## AuCu2 in Cmcm, No. 63
r2SCAN results
E_form: -0.03 eV atom⁻¹

## TaNbTiN3 in Cm, No. 8
PBEsol results
E_form: -1.42 eV atom⁻¹

## Al3As2Sb in Imm2, No. 44
PBEsol results
E_form: -0.31 eV atom⁻¹

## Ag8AuCu3 in C2/m, No. 12
SOGGA results
E_form: 0.05 eV atom⁻¹